Calculated properties

Calculations on PH3 adsorbed on α-cristobalite SiO2(101) with 4.9 Cl per nm² (coverage 0.61 per nm², intact) with r2SCAN+rVV10 (remark: not checked against measurements) yield a binding energy to the surface (negative if bound) of -0.22 eV. Calculations on a W atom (bonded to 1 H at 1.86 Å and 5 Se at 2.50 to 2.53 Å; bonded to the added H; 3.1 Å into the monolayer WSe2 from the other interface) at a Se vacancy with added 2 H (charge -1; spin moment 1 μB; 2.0 Å into the monolayer WSe2 from the interface) in a stack of a-HfO2 on monolayer WSe2 with PBEsol ΔSCF on HSE06+D3(BJ) geometries (remark: atoms' shifts narrowly missed their lab check; one small model of the interface) yield an initial-state part of the W 4f shift (relative to the mean line inside the monolayer WSe2 without the defect) of -0.47 eV and a final-state (screening) part of the W 4f shift (relative to the mean line inside the monolayer WSe2 without the defect) of 0.00 eV. Calculations on a C self-interstitial next to a C self-interstitial in 4H-silicon carbide in P63mc (net spin 1 μB at charge +1 and 0 μB at charge 0) with r²SCAN yield a ΔQ (+1/0) of 0.71 amu^½ Å and a maximum ionic displacement between the +1 and 0 charge states of 0.08 Å. With RPBE on r2SCAN geometries, we obtain for Zn replacing Ir in tetragonal iridium oxide in P42/mnm (rich limits set by the pure elements or spontaneous vacancies, ignoring other compounds) (remark: not checked against measurements) a heat of solution of bulk zinc at the Ir-rich limit of -1.20 eV and a heat of solution of bulk zinc at the O-rich limit of -3.02 eV.